Computed values

When a Br atom (no bond to the surface; accepting 3 H bonds from O) of reacted HBr (split into Br (with no bond to the surface) and H (on O)) on hydroxylated MgO(111) (13.1 bridging OH/nm²) (θ = 1.09 nm⁻²) is calculated with HSE06 ΔSCF on r²SCAN+rVV10 geometries (remark: its lab check passed, but had no case like this; other products may be lower), the core-level Br 3d5/2 binding energy (from the vacuum level of the adsorbate-free surface, calibrated to one measured line) is 70.69 eV.
We ran r²SCAN ΔSCF on r²SCAN+rVV10 geometries on a Br atom (bonded to Hf, and to Zr of the surface; accepting an H bond from O; one of 2 alike) of intact adsorbed HfBr4 on hydroxylated m-ZrO2(-111) at a bridging OH coverage of 4.5 nm⁻² (θ = 0.75 nm⁻²) (remark: its lab check passed, but had no case like this; a bond of the surface opens) and found that its core-level Br 3d5/2 binding energy (from the vacuum level of the adsorbate-free surface, calibrated to one measured line) is 73.72 eV.
When a Br atom (bonded to Si) of intact adsorbed SiBr4 on Ru(0001)-(2×2) with 0.25 ML of O in hcp sites (θ = 0.99 nm⁻²) is calculated with PBEsol ΔSCF on r²SCAN+rVV10 geometries (remark: its lab check passed, but had no case like this; at best metastable, as a reacted form is lower), the core-level Br 3d5/2 binding energy (from the Fermi level, calibrated to one measured line) is 69.34 eV.